Simulation summary

crystal	case	functional	remark	solute segregation energy, referenced to a substitutional site in bulk Rh (negative values favour segregation) [eV]
Ta at the Rh(111)/TiN(111) coincidence interface with N-terminated TiN	substitution at the most open Rh site, coverage one solute per 1.00 nm², 16 and 13 surface cells matched, relative rotation 13.9°, TiN strained -0.4% and -0.4%	r²SCAN	not checked against measurements; an idealized interface, with no sites tried inside the TiN	-0.11
V segregant at the Σ11 (113)[1-10] STGB in fcc Rh	Rh substitutional site, 2.3 Å off the boundary plane, 1 solute/0.84 nm²	r²SCAN	this method missed its lab check	0.02
Cr at the Rh(111)/α-quartz SiO2(0001) coincidence interface with O-terminated SiO2	substituting for Rh 1.4 Å from the interface plane, towards the SiO2, one solute atom per 0.81 nm², matched at 13:4 surface cells, rotated by 13.9°, SiO2 strained by -1.5% and -1.5%	r²SCAN	not checked against measurements; an idealized interface, with no sites tried inside the SiO2	-2.22